Relaxed structures from a DFT study of Ru on Ga's site in GaAs (F-43m)

They can include metastable forms and reference structures, such as a clean host or a free molecule. Learned potentials proposed many of the starting structures, and made any amorphous part.

A periodic cell (As128Ga127Ru, charge +1), relaxed in DD-r2SCAN (8.6% exact exchange):
256
Lattice="-11.3151 11.3151 11.3151 11.3151 -11.3151 11.3151 11.3151 11.3151 -11.3151" pbc="T T T"
Ga 11.288 8.487 -8.487
Ga 8.487 11.288 -8.487
As 7.068 7.069 -7.068
As 12.729 7.083 -7.083
As 9.898 9.899 -7.061
As 7.083 12.73 -7.083
Ga 5.653 5.653 -5.653
Ga 11.307 5.663 -5.663
Ga 5.662 11.308 -5.663
Ga 8.478 8.478 -5.648
As 7.068 4.24 -4.24
As 12.728 4.249 -4.249
As 4.24 7.068 -4.24
As 9.899 7.07 -4.24
As 7.07 9.899 -4.24
As 4.249 12.728 -4.249
Ga 5.657 2.824 -2.824
Ga 11.313 2.832 -2.832
Ga 16.963 2.837 -2.837
Ga 2.824 5.658 -2.824
Ga 8.483 5.654 -2.825
Ga 14.14 5.661 -2.831
Ga 5.653 8.483 -2.825
Ga 11.313 8.486 -2.825
Ga 2.832 11.314 -2.832
Ga 8.485 11.314 -2.826
Ga 5.661 14.141 -2.832
Ga 2.836 16.964 -2.837
As 1.367 1.367 -1.367
As 7.075 1.414 -1.414
As 12.727 1.416 -1.416
As 18.376 1.417 -1.416
As 4.232 4.232 -1.414
As 9.901 4.243 -1.414
As 15.554 4.245 -1.416
As 1.414 7.076 -1.414
As 7.065 7.066 -1.413
As 12.729 7.072 -1.413
As 4.243 9.902 -1.414
As 9.898 9.899 -1.413
As 1.416 12.728 -1.416
As 7.071 12.729 -1.414
As 4.244 15.555 -1.416
As 1.416 18.377 -1.416
Ru 0 0 0
Ga 5.666 0 0
Ga 11.314 0 0
Ga 16.963 0 0
Ga 2.828 2.828 0.027
Ga 8.489 2.829 0.002
Ga 14.14 2.829 -0.001
Ga 0 5.666 0
Ga 5.652 5.652 0.008
Ga 11.315 5.658 0
Ga 2.829 8.49 0.002
Ga 8.483 8.483 0.002
Ga 0 11.315 0
Ga 5.657 11.315 0
Ga 2.829 14.141 -0.001
Ga -0.001 16.964 0
As 1.367 -1.367 1.367
As 7.075 -1.414 1.414
As 12.727 -1.416 1.417
As 18.376 -1.417 1.417
As -1.367 1.367 1.367
As 4.253 1.417 1.417
As 9.902 1.416 1.417
As 15.554 1.414 1.414
As 7.075 4.245 1.416
As 12.728 4.243 1.414
As 1.416 4.254 1.417
As -1.414 7.076 1.414
As 4.244 7.075 1.416
As 9.901 7.072 1.414
As 1.416 9.902 1.417
As 7.071 9.901 1.414
As -1.417 12.728 1.417
As 4.243 12.729 1.414
As 1.413 15.555 1.414
As -1.417 18.377 1.417
Ga 5.657 -2.824 2.824
Ga 11.313 -2.832 2.832
Ga 16.963 -2.837 2.837
Ga 2.828 0.027 2.828
Ga 8.489 0.001 2.83
Ga 14.14 -0.001 2.83
Ga 0.026 2.828 2.828
Ga 5.666 2.837 2.837
Ga 11.316 2.832 2.832
Ga 16.972 2.824 2.824
Ga -2.825 5.658 2.824
Ga 2.836 5.667 2.837
Ga 8.489 5.662 2.832
Ga 14.146 5.654 2.826
Ga 0.001 8.489 2.83
Ga 5.661 8.49 2.832
Ga 11.316 8.486 2.826
Ga -2.833 11.314 2.832
Ga 2.832 11.317 2.832
Ga 8.485 11.317 2.826
Ga -0.002 14.141 2.83
Ga 5.653 14.147 2.826
Ga -2.837 16.964 2.837
Ga 2.824 16.973 2.824
As 7.068 -4.24 4.241
As 12.728 -4.249 4.249
As 4.231 -1.414 4.232
As 9.901 -1.414 4.243
As 15.554 -1.416 4.245
As 7.075 1.416 4.245
As 12.728 1.414 4.243
As -1.415 4.232 4.232
As 4.246 4.247 4.247
As 9.901 4.249 4.249
As 15.561 4.24 4.241
As -4.241 7.068 4.241
As 1.416 7.075 4.245
As 7.074 7.075 4.247
As 12.731 7.07 4.24
As -1.414 9.901 4.243
As 4.249 9.902 4.249
As 9.901 9.901 4.24
As -4.25 12.728 4.25
As 1.414 12.729 4.243
As 7.07 12.731 4.24
As -1.416 15.555 4.245
As 4.24 15.562 4.24
As 1.416 1.417 4.254
Ga 5.653 -5.653 5.653
Ga 11.307 -5.663 5.663
Ga 2.824 -2.824 5.658
Ga 8.483 -2.825 5.654
Ga 14.14 -2.832 5.662
Ga 0 0 5.667
Ga 5.652 0.007 5.652
Ga 11.315 0 5.658
Ga -2.825 2.824 5.658
Ga 2.836 2.837 5.667
Ga 8.489 2.832 5.662
Ga 14.146 2.826 5.654
Ga -5.654 5.653 5.653
Ga 0.007 5.652 5.653
Ga 5.662 5.662 5.662
Ga 11.322 5.663 5.663
Ga -2.826 8.483 5.654
Ga 2.831 8.49 5.662
Ga 8.49 8.491 5.658
Ga -5.663 11.308 5.663
Ga 0 11.315 5.658
Ga 5.662 11.323 5.663
Ga -2.832 14.141 5.662
Ga 2.825 14.147 5.654
As 7.068 -7.068 7.069
As 12.729 -7.083 7.083
As 4.24 -4.24 7.069
As 9.899 -4.24 7.071
As 1.414 -1.414 7.076
As 7.065 -1.413 7.066
As 12.729 -1.414 7.072
As -1.414 1.414 7.076
As 4.244 1.416 7.076
As 9.9 1.414 7.072
As -4.241 4.24 7.068
As 1.416 4.245 7.075
As 7.074 4.247 7.075
As 12.731 4.24 7.071
As -7.069 7.069 7.069
As -1.414 7.066 7.066
As 4.246 7.075 7.075
As 9.9 7.083 7.083
As -4.24 9.899 7.071
As 1.413 9.901 7.072
As 7.083 9.901 7.083
As -7.084 12.73 7.083
As -1.414 12.729 7.072
As 4.239 12.731 7.071
Ga 11.288 -8.487 8.487
Ga 8.478 -5.648 8.478
Ga 5.653 -2.825 8.484
Ga 11.313 -2.826 8.486
Ga 2.829 0.001 8.49
Ga 8.483 0.002 8.483
Ga 0.001 2.829 8.49
Ga 5.661 2.832 8.49
Ga 11.316 2.826 8.486
Ga -2.826 5.654 8.484
Ga 2.831 5.661 8.49
Ga 8.49 5.658 8.491
Ga -5.649 8.478 8.479
Ga 0.001 8.483 8.483
Ga 5.657 8.491 8.491
Ga 11.341 8.487 8.487
Ga -8.487 11.288 8.487
Ga -2.826 11.314 8.486
Ga 2.825 11.316 8.486
Ga 8.486 11.342 8.487
As 9.898 -7.061 9.899
As 7.07 -4.24 9.899
As 4.243 -1.414 9.902
As 9.898 -1.413 9.899
As 1.416 1.416 9.902
As 7.071 1.414 9.901
As -1.415 4.243 9.902
As 4.249 4.249 9.902
As 9.901 4.24 9.901
As -4.24 7.07 9.899
As 1.413 7.072 9.901
As 7.083 7.083 9.901
As -7.062 9.899 9.899
As -1.413 9.899 9.899
As 4.239 9.901 9.901
As 9.947 9.948 9.948
Ga 8.487 -8.487 11.288
Ga 5.662 -5.663 11.308
Ga 2.832 -2.832 11.314
Ga 8.485 -2.826 11.314
Ga 0 0 11.315
Ga 5.657 0 11.315
Ga -2.833 2.832 11.314
Ga 2.832 2.832 11.317
Ga 8.485 2.826 11.317
Ga -5.663 5.663 11.308
Ga -0.001 5.658 11.315
Ga 5.662 5.663 11.323
Ga -8.487 8.487 11.288
Ga -2.826 8.486 11.314
Ga 2.825 8.486 11.317
Ga 8.487 8.487 11.342
As 7.083 -7.083 12.73
As 4.249 -4.249 12.729
As 1.416 -1.416 12.728
As 7.072 -1.414 12.729
As -1.417 1.416 12.728
As 4.243 1.414 12.729
As -4.25 4.249 12.729
As 1.414 4.243 12.729
As 7.07 4.24 12.731
As -7.084 7.083 12.73
As -1.414 7.072 12.729
As 4.239 7.07 12.731
Ga 5.661 -2.832 14.141
Ga 2.829 -0.001 14.141
Ga -0.002 2.829 14.141
Ga 5.653 2.826 14.147
Ga -2.832 5.662 14.141
Ga 2.825 5.654 14.147
As 4.244 -1.416 15.555
As 1.413 1.414 15.555
As -1.416 4.245 15.555
As 4.24 4.24 15.562
Ga 2.836 -2.837 16.964
Ga 0 0 16.964
Ga -2.837 2.837 16.964
Ga 2.824 2.824 16.973
As 1.416 -1.416 18.377
As -1.417 1.417 18.377

A periodic cell (As128Ga127Ru, net moment 1 μB), relaxed in DD-r2SCAN (8.6% exact exchange):
256
Lattice="-11.3151 11.3151 11.3151 11.3151 -11.3151 11.3151 11.3151 11.3151 -11.3151" pbc="T T T"
Ga 11.312 8.495 -8.495
Ga 8.486 11.314 -8.484
As 12.73 7.078 -7.078
As 9.899 9.899 -7.07
As 7.072 12.727 -7.07
Ga 11.316 5.66 -5.66
Ga 8.482 8.482 -5.656
Ga 5.655 11.312 -5.656
Ga 11.315 11.312 -5.656
As 7.064 4.242 -4.242
As 12.732 4.245 -4.245
As 9.899 7.07 -4.243
As 7.064 9.893 -4.242
As 4.243 12.73 -4.243
As 9.899 12.726 -4.242
As 4.242 18.383 -4.242
Ga 5.646 2.829 -2.829
Ga 11.317 2.829 -2.829
Ga 16.989 2.829 -2.829
Ga 8.482 5.655 -2.831
Ga 14.15 5.655 -2.83
Ga 5.644 8.476 -2.828
Ga 11.316 8.483 -2.83
Ga 8.482 11.31 -2.829
Ga 5.657 14.144 -2.829
Ga 2.827 16.971 -2.828
As 7.064 1.415 -1.415
As 12.732 1.413 -1.413
As 18.416 1.421 -1.421
As 4.236 4.246 -1.412
As 9.898 4.238 -1.419
As 15.567 4.241 -1.417
As 1.412 7.085 -1.401
As 7.067 7.069 -1.417
As 12.732 7.067 -1.418
As 4.242 9.905 -1.415
As 9.9 9.897 -1.417
As 1.414 12.731 -1.413
As 7.072 12.73 -1.416
As 4.243 15.558 -1.414
As 1.412 18.385 -1.414
Ga 5.644 0.004 -0.004
Ga 11.316 -0.003 0.003
Ga 16.991 0.007 -0.007
Ga 2.793 2.843 -0.019
Ga 8.482 2.827 -0.002
Ga 14.15 2.827 -0.002
Ga 11.317 5.648 -0.009
Ga 5.653 5.658 0.001
Ga 2.832 8.496 0.005
Ga 8.484 8.483 -0.005
Ga -0.001 11.318 0.003
Ga 5.658 11.317 -0.002
Ga 11.314 11.312 -0.003
Ga 2.83 14.144 0.003
Ga 0 16.971 0.003
Ga 0.006 5.714 0.057
As 1.409 -1.397 1.397
As 7.064 -1.411 1.411
As 12.73 -1.421 1.421
As 18.389 -1.415 1.416
As -1.415 1.417 1.421
As 4.22 1.421 1.398
As 9.899 1.414 1.412
As 15.567 1.412 1.41
As 7.067 4.241 1.412
As 12.732 4.239 1.41
As 1.412 4.257 1.427
As 4.241 7.074 1.417
As 9.897 7.056 1.399
As 1.415 9.908 1.421
As 7.069 9.898 1.409
As 12.73 9.894 1.407
As -1.415 12.732 1.418
As 4.248 12.731 1.418
As 9.9 12.727 1.41
As 1.417 15.558 1.418
As -1.416 18.385 1.417
As -1.424 7.109 1.452
Ga 5.656 -2.828 2.828
Ga 11.312 -2.838 2.838
Ga 16.971 -2.829 2.83
Ga 2.824 0.004 2.825
Ga 8.482 0.001 2.825
Ga 14.148 -0.001 2.827
Ga 0.001 2.833 2.833
Ga 5.644 2.83 2.819
Ga 11.316 2.827 2.825
Ga 16.98 2.827 2.825
Ga -2.83 5.663 2.838
Ga 2.832 5.662 2.839
Ga 8.484 5.653 2.826
Ga 14.147 5.653 2.825
Ga 5.657 8.486 2.829
Ga 11.317 8.463 2.805
Ga -2.831 11.32 2.832
Ga 2.832 11.32 2.833
Ga 8.485 11.31 2.82
Ga 0.001 14.145 2.833
Ga 5.665 14.145 2.833
Ga -2.833 16.972 2.833
Ga 2.833 16.974 2.831
Ga 0.002 8.51 2.853
As 7.074 -4.242 4.242
As 18.379 -4.247 4.247
As 4.24 -1.413 4.239
As 9.899 -1.412 4.241
As 15.555 -1.419 4.245
As 1.412 1.414 4.246
As 7.064 1.415 4.236
As 12.732 1.414 4.24
As -1.415 4.245 4.248
As 4.242 4.242 4.247
As 9.9 4.24 4.24
As 15.563 4.241 4.24
As -4.246 7.075 4.249
As 7.069 7.066 4.241
As 12.73 7.064 4.237
As 4.246 9.902 4.245
As 9.891 9.863 4.206
As -4.248 12.732 4.246
As 1.417 12.733 4.248
As 7.082 12.725 4.246
As -1.416 15.559 4.245
As 4.252 15.56 4.247
As 12.724 -4.261 4.261
As 1.415 7.078 4.251
As -1.418 9.916 4.259
Ga 11.321 11.258 5.601
Ga 5.676 -5.664 5.664
Ga 11.301 -5.68 5.681
Ga 16.959 -5.662 5.662
Ga 2.833 -2.831 5.657
Ga 8.486 -2.826 5.657
Ga 14.139 -2.833 5.661
Ga 5.655 0.001 5.655
Ga 11.315 0.001 5.655
Ga -2.829 2.828 5.66
Ga 2.827 2.828 5.66
Ga 8.482 2.828 5.653
Ga 14.145 2.828 5.655
Ga -5.657 5.656 5.66
Ga -0.001 5.661 5.661
Ga 5.658 5.655 5.659
Ga 11.314 5.654 5.655
Ga -2.831 8.49 5.663
Ga 2.832 8.49 5.663
Ga 8.485 8.478 5.652
Ga 14.147 8.477 5.653
Ga 0.002 11.325 5.667
Ga 5.662 11.315 5.658
Ga -2.833 14.146 5.66
Ga 2.835 14.146 5.66
As 7.101 -7.079 7.079
As 12.655 -7.149 7.149
As 15.535 -4.259 7.078
As 4.252 -4.247 7.07
As 9.9 -4.237 7.075
As 1.417 -1.418 7.072
As 7.072 -1.412 7.07
As 12.727 -1.412 7.072
As 4.243 1.414 7.073
As 9.899 1.415 7.068
As -4.243 4.243 7.074
As 1.414 4.245 7.074
As 7.072 4.242 7.072
As 12.729 4.242 7.07
As -1.415 7.075 7.075
As 4.248 7.075 7.074
As 9.9 7.067 7.07
As -4.248 9.904 7.075
As 1.417 9.905 7.076
As 7.082 9.904 7.068
As 12.728 9.888 7.059
As -1.417 12.734 7.077
As 4.252 12.732 7.075
Ru 11.215 -8.486 8.487
Ga 8.515 -5.662 8.501
Ga 14.108 -5.677 8.501
Ga 5.665 -2.833 8.485
Ga 11.316 -2.825 8.491
Ga 2.83 -0.003 8.486
Ga 8.486 0.002 8.485
Ga 14.142 0.002 8.486
Ga -0.002 2.829 8.486
Ga 5.657 2.829 8.486
Ga 11.313 2.829 8.486
Ga -2.833 5.663 8.487
Ga 2.83 5.66 8.487
Ga 8.486 5.656 8.488
Ga -5.671 8.496 8.486
Ga 0.001 8.49 8.488
Ga 5.665 8.49 8.488
Ga 11.316 8.482 8.482
Ga -2.833 11.318 8.489
Ga 2.835 11.317 8.488
Ga 8.515 11.32 8.472
As 12.655 -9.824 9.824
As 9.984 -7.036 9.936
As 7.082 -4.246 9.905
As 4.248 -1.418 9.899
As 9.9 -1.41 9.903
As 1.414 1.413 9.899
As 7.072 1.416 9.901
As -1.416 4.247 9.9
As 4.243 4.243 9.9
As 9.899 4.242 9.904
As -4.251 7.079 9.9
As 1.417 7.076 9.901
As 7.072 7.07 9.903
As -7.095 9.917 9.895
As -1.416 9.903 9.901
As 4.252 9.905 9.903
As 9.9 9.894 9.898
Ga 11.301 -11.292 11.292
Ga 8.515 -8.472 11.31
Ga 5.662 -5.658 11.315
Ga 2.832 -2.833 11.31
Ga 8.485 -2.82 11.321
Ga 5.658 0.002 11.314
Ga -2.829 2.83 11.313
Ga 2.827 2.83 11.313
Ga 8.482 2.829 11.32
Ga -5.66 5.66 11.314
Ga 0 5.66 11.314
Ga 5.655 5.657 11.318
Ga -8.492 8.49 11.312
Ga -2.833 8.49 11.314
Ga 2.833 8.489 11.316
Ga 8.486 8.484 11.316
As 7.082 -7.068 12.727
As 4.246 -4.245 12.728
As 7.069 -1.409 12.732
As 4.242 1.415 12.726
As -4.243 4.245 12.728
As 1.412 4.243 12.727
As 7.064 4.242 12.737
As -7.075 7.076 12.728
As -1.416 7.074 12.728
As 4.24 7.07 12.734
Ga 5.657 -2.829 14.144
Ga 2.832 -0.005 14.134
Ga 0.001 2.824 14.14
Ga -2.829 5.659 14.142
Ga 2.824 5.654 14.148
Ga 5.644 2.828 14.154
As 1.412 1.401 15.545
As 4.241 -1.417 15.556
As -1.415 4.24 15.552
As 4.22 4.237 15.575
Ga 5.653 -0.001 16.972
Ga -2.8 2.815 16.978
Ga 2.793 2.815 16.992
As -1.331 1.379 18.352
As 4.236 1.412 18.385
Ga 2.793 0.019 19.787

A periodic cell (As128Ga127Ru, charge -1, net moment 2 μB), relaxed in DD-r2SCAN (8.6% exact exchange):
256
Lattice="-11.3151 11.3151 11.3151 11.3151 -11.3151 11.3151 11.3151 11.3151 -11.3151" pbc="T T T"
Ga 11.309 8.526 -8.526
Ga 8.478 11.343 -8.476
As 7.074 7.075 -7.075
As 12.719 7.093 -7.093
As 9.89 9.906 -7.075
As 7.051 12.735 -7.051
Ga 5.661 5.662 -5.662
Ga 11.318 5.67 -5.67
Ga 8.49 8.491 -5.661
Ga 5.646 11.319 -5.646
As 7.078 4.248 -4.248
As 12.73 4.249 -4.249
As 4.245 7.075 -4.246
As 9.903 7.075 -4.245
As 7.07 9.902 -4.243
As 4.233 12.731 -4.232
Ga 5.661 2.836 -2.836
Ga 11.317 2.832 -2.832
Ga 16.99 2.817 -2.816
Ga 2.834 5.657 -2.831
Ga 8.491 5.661 -2.831
Ga 14.148 5.656 -2.83
Ga 5.659 8.489 -2.829
Ga 11.319 8.488 -2.832
Ga 2.823 11.315 -2.822
Ga 8.486 11.317 -2.831
Ga 5.654 14.147 -2.823
Ga 2.823 16.977 -2.824
As 1.451 1.376 -1.376
As 7.069 1.416 -1.416
As 12.731 1.416 -1.416
As 18.408 1.405 -1.405
As 9.902 4.243 -1.415
As 15.564 4.24 -1.416
As 4.264 4.263 -1.419
As 1.413 7.067 -1.414
As 7.082 7.081 -1.416
As 12.731 7.071 -1.415
As 4.242 9.9 -1.412
As 9.904 9.904 -1.416
As 1.411 12.731 -1.411
As 7.071 12.73 -1.413
As 4.24 15.561 -1.411
Ga 5.646 0.002 -0.002
Ga 11.316 0.001 0
Ga 16.987 -0.003 0.004
Ga 2.838 2.836 -0.028
Ga 8.483 2.828 -0.002
Ga 14.149 2.828 0.001
Ga 0.003 5.643 0.004
Ga 5.668 5.668 -0.004
Ga 11.316 5.657 0
Ga 2.827 8.482 -0.001
Ga 8.492 8.492 0.001
Ga -0.001 11.313 0
Ga 5.657 11.315 0.002
Ga 2.827 14.147 0.004
As 1.331 -1.33 1.331
As 7.066 -1.413 1.413
As 12.731 -1.415 1.415
As 18.4 -1.414 1.415
As 4.24 1.424 1.409
As 9.898 1.411 1.412
As 15.563 1.414 1.414
As 1.414 4.229 1.415
As 7.072 4.244 1.413
As 12.731 4.242 1.414
As -1.414 7.067 1.414
As 4.242 7.07 1.414
As 9.902 7.073 1.415
As 1.414 9.899 1.415
As 7.072 9.901 1.417
As -1.411 12.731 1.412
As 4.244 12.73 1.417
As 1.412 15.564 1.413
As -1.377 1.376 1.451
Ga 5.646 -2.826 2.826
Ga 11.316 -2.83 2.83
Ga 16.982 -2.821 2.821
Ga 2.789 0.005 2.79
Ga 8.483 -0.004 2.828
Ga 14.148 0.001 2.828
Ga -0.029 2.836 2.839
Ga 5.653 2.825 2.824
Ga 11.315 2.823 2.823
Ga 16.972 2.832 2.835
Ga 2.82 5.648 2.821
Ga -2.832 5.657 2.835
Ga 8.485 5.655 2.827
Ga 14.142 5.66 2.831
Ga -0.002 8.482 2.828
Ga 5.654 8.484 2.827
Ga 11.313 8.487 2.834
Ga -2.823 11.315 2.823
Ga 2.829 11.314 2.83
Ga 8.486 11.314 2.835
Ga 0.003 14.147 2.828
Ga 5.659 14.145 2.834
Ga -2.825 16.977 2.824
Ga 2.825 16.984 2.826
As 7.066 -4.242 4.242
As 12.728 -4.246 4.246
As 4.222 -1.405 4.223
As 9.899 -1.417 4.244
As 15.56 -1.414 4.243
As 1.408 1.424 4.24
As 7.069 1.411 4.241
As 12.73 1.412 4.243
As 4.24 4.24 4.241
As 9.899 4.233 4.234
As 15.554 4.246 4.246
As -4.247 7.075 4.246
As 1.414 7.07 4.243
As 7.068 7.069 4.24
As 12.729 7.073 4.245
As -1.413 9.9 4.242
As 4.245 9.901 4.246
As 9.901 9.901 4.249
As -4.233 12.731 4.234
As 1.416 12.73 4.244
As -1.412 15.561 4.241
As 4.241 15.564 4.242
As -1.42 4.263 4.264
As 7.075 12.731 4.25
Ga 2.825 -2.826 5.647
Ga -0.003 0.002 5.646
Ga 5.645 -0.004 5.646
Ga 11.31 5.646 5.647
Ga -5.647 11.319 5.647
Ga 5.66 -5.661 5.661
Ga 11.319 -5.665 5.665
Ga 8.485 -2.834 5.659
Ga 14.145 -2.827 5.655
Ga 11.315 -0.002 5.658
Ga -2.836 2.836 5.661
Ga 2.823 2.825 5.654
Ga 8.483 2.823 5.655
Ga 14.141 2.829 5.66
Ga -5.662 5.662 5.662
Ga -0.005 5.668 5.669
Ga 5.653 5.653 5.653
Ga -2.83 8.489 5.66
Ga 2.826 8.484 5.655
Ga 8.483 8.48 5.658
Ga 0.001 11.315 5.658
Ga 5.664 11.311 5.665
Ga -2.824 14.147 5.655
Ga 2.833 14.145 5.659
As 7.076 -7.076 7.077
As 12.732 -7.08 7.08
As 9.899 -4.25 7.076
As 4.241 -4.241 7.067
As 1.412 -1.413 7.067
As 7.066 -1.415 7.066
As 12.728 -1.416 7.073
As -1.417 1.416 7.069
As 4.24 1.411 7.07
As 9.9 1.413 7.072
As -4.248 4.248 7.079
As 1.412 4.244 7.072
As 7.067 4.236 7.068
As 12.727 4.243 7.071
As -7.075 7.075 7.075
As -1.416 7.081 7.083
As 4.239 7.069 7.069
As 9.895 7.051 7.052
As -4.243 9.902 7.071
As 1.416 9.901 7.073
As 7.079 9.897 7.079
As -7.051 12.735 7.052
As -1.413 12.73 7.072
As 4.249 12.731 7.075
Ga 11.352 -8.521 8.521
Ga 8.498 -5.676 8.499
Ga 5.659 -2.834 8.485
Ga 11.315 -2.835 8.487
Ga 2.827 -0.004 8.483
Ga 8.483 -0.003 8.484
Ga -0.003 2.828 8.484
Ga 5.654 2.823 8.484
Ga 11.312 2.831 8.487
Ga -2.832 5.661 8.492
Ga 2.826 5.655 8.486
Ga 8.479 5.654 8.48
Ga -5.662 8.491 8.491
Ga 0 8.492 8.493
Ga 5.657 8.48 8.484
Ga 11.286 8.477 8.479
Ga -8.477 11.343 8.479
Ga -2.832 11.318 8.487
Ga 2.834 11.314 8.487
Ga 8.519 11.277 8.52
As 9.909 -7.094 9.91
As 7.075 -4.25 9.9
As 4.244 -1.417 9.9
As 9.899 -1.417 9.899
As 1.411 1.411 9.899
As 7.071 1.413 9.901
As -1.415 4.243 9.902
As 4.233 4.233 9.899
As 9.899 4.246 9.899
As -4.246 7.075 9.904
As 1.415 7.073 9.903
As 7.051 7.051 9.896
As 12.723 7.076 9.891
As -7.076 9.906 9.891
As -1.417 9.903 9.904
As 4.248 9.901 9.901
As 9.938 9.864 9.939
Ru 11.276 -11.276 11.277
Ga 5.664 -5.665 11.319
Ga 2.829 -2.83 11.317
Ga 8.486 -2.835 11.316
Ga -0.001 0.001 11.317
Ga 5.657 -0.002 11.316
Ga -2.832 2.832 11.318
Ga 2.823 2.823 11.316
Ga 8.486 2.831 11.313
Ga 5.646 5.646 11.311
Ga -5.67 5.67 11.319
Ga 0 5.657 11.317
Ga 11.312 5.669 11.313
Ga -8.526 8.526 11.31
Ga -2.832 8.488 11.319
Ga 2.833 8.487 11.314
Ga 8.478 8.477 11.287
Ga 8.52 -8.521 11.353
As 7.079 -7.079 12.733
As 4.245 -4.246 12.729
As 1.414 -1.415 12.732
As 7.072 -1.416 12.729
As -1.416 1.416 12.732
As 4.242 1.412 12.73
As -4.25 4.249 12.731
As 1.413 4.242 12.732
As 7.071 4.243 12.728
As -7.093 7.093 12.72
As -1.416 7.071 12.732
As 4.245 7.073 12.729
As 9.89 7.076 12.724
Ga 5.654 -2.827 14.146
Ga 2.827 0.001 14.149
Ga 0 2.828 14.15
Ga 5.659 2.829 14.142
Ga -2.83 5.656 14.149
Ga 2.83 5.66 14.142
As 4.242 -1.414 15.561
As 1.413 1.414 15.564
As -1.416 4.24 15.565
As 4.245 4.246 15.555
Ga 2.82 -2.821 16.982
Ga 0.003 -0.004 16.988
Ga -2.817 2.817 16.991
Ga 2.834 2.831 16.973
As 1.414 -1.414 18.401
As -1.406 1.405 18.409
